reactant complex of the gas-phase ligand exchange RhCl3 + Si(CH3)3(N(CH3)2) → Rh(N(CH3)2)Cl2 + SiCl(CH3)3, singlet by ωB97X-D3(BJ) -> length of the Rh–Cl bond that is cleaved in the reaction 2.31 angstrom, Rh-Cl MBO (bond broken on reaction) 0.87, length of the Si–N bond that is cleaved in the reaction 1.83 angstrom, Si-N MBO (bond broken on reaction) 0.77, Rh–N separation for the bond created by the reaction 2.01 angstrom, bond order (Mayer) of the Rh–N bond formed on going from reactants to products 0.71
gas-phase conversion of RhCl(CO)2 to Rh(CH3CH2O)(CO)2 via protonolysis by CH3CH2OH with release of HCl by ωB97X-D3(BJ) -> internuclear separation of the reacting Rh–Cl bond in the first reactant 2.24 angstrom, Mayer bond order of the reacting Rh-Cl bond in the first reactant 0.84, Hirshfeld charge of Rh in the first reactant 0.27 e, length of the hydrogen–oxygen bond that reacts in the second reactant 0.96 angstrom, Mayer bond order in reactant 2 of the H–O bond involved in the reaction 0.98